Simulation summary

An O vacancy (charge +1; the missing O was bonded to 3 In and 1 Ga; nearest metals In at 1.7 Å, Ga at 2.0 Å, In at 2.5 Å, In at 2.5 Å and Zn at 3.3 Å) in low-density amorphous InGaZnO₄ (5.53 g/cm³) was studied in r2SCAN (remark: not checked against measurements; a learned potential made the glass; this form is never the stable one in HSE06), where its standard deviation of the whole ESR pattern from In, Ga and H hyperfine splittings equals 186.7 mT, its standard deviation of the whole ESR pattern from In, Ga and H hyperfine splittings (without the nucleus that adds most) equals 33.2 mT and its participation ratio of the spin (as a share of a cell of about 170 atoms) equals 0.064.